First-principles data

Q: What does HSE06 hybrid DFT give for Sm3AgSiS7 in P6_3 (remark: 4f levels left out)?
A: The calculated bandgap energy is 2.62 eV.

Q: What does r2SCAN meta-GGA give for sodium zinc orthosilicate in Pc?
A: The calculated bandgap energy is 3.88 eV.

Task: estimate the HSE06 hybrid DFT result for CaPb3Te4 in Cmmm.
Answer: calculated bandgap energy 1.37 eV

Task: estimate the HSE06+D3 result for Li2SnSe3 in Cc.
Answer: calculated bandgap energy 2.32 eV

Q: What does HSE06 hybrid DFT give for beta-calcium nitride?
A: The calculated bandgap energy is 1.74 eV.
When Ca3N2 (α, anti-bixbyite, Ia-3) is measured, the band gap is 1.55 eV.

Task: estimate the GW (G0W0@r2SCAN) result for YZrO3 in C2 (start: r²SCAN).
Answer: calculated bandgap energy 1.47 eV

Task: estimate the HSE06 hybrid DFT result for K3OCl in Pnma.
Answer: calculated bandgap energy 2.42 eV

Q: What does r2SCANh give for NaSr3Zr4(AsO4)8 in P1?
A: The calculated bandgap energy is 1.73 eV.